Simulation summary

r2SCAN+rVV10 run on K3LiPa2Se6 (potassium lithium protactinium selenide) in C2/m finished: mean electron mass = 13.00 m_e
r2SCAN+rVV10 shifted to the HSE06 gap run on KTmGeCl6 in P312 finished: refractive index at 589 nm (across c) = 1.88, refractive index at 589 nm (along c) = 1.82
r2SCAN+U run on Ba3MnSn2O9 (barium manganese tin oxide) in P-3m1 finished: mean electron mass = 0.59 m_e
r²SCAN run on CrFeB (chromium iron boride) in Fmmm finished: elastic constant (C11) = 361 GPa, elastic constant (C12) = 120 GPa, elastic constant (C13) = 170 GPa, elastic constant (C22) = 443 GPa, elastic constant (C23) = 101 GPa, elastic constant (C33) = 456 GPa
r²SCAN run on Rh2Zn2Ge in P4/mbm finished: colour CIELAB (L*) = 74, colour CIELAB (a*) = 3, colour CIELAB (b*) = 2, colour CIELAB (C*) = 4
r²SCAN run on V3MoRu intermetallic in C2/m finished: plasma frequency = 5.19 eV, rms Fermi velocity = 5.05 ×10⁵ m/s, resistivity times mean free path = 9.94 ×10⁻¹⁶ Ω m², lowest plasma frequency = 5.01 eV, highest plasma frequency = 5.30 eV, resistivity times mean free path along best axis = 9.59 ×10⁻¹⁶ Ω m²
r²SCAN run on SrHf2F11 in Ibam finished: nearest neighbours (Hf–F) = 2.00 Å, nearest neighbours (Sr–F) = 2.49 Å
r2SCAN+rVV10 run on FrKNaSb (francium potassium sodium antimonide) in P-3m1 finished: field gradient Vzz (Na) = 1.77 ×10²¹ V/m², field gradient's asymmetry (Na) = 0.00, quadrupole coupling size (Na) = 4.44 MHz, highest NQR line (Na) = 2.22 MHz, field gradient Vzz (Sb) = 0.64 ×10²¹ V/m², field gradient's asymmetry (Sb) = 0.00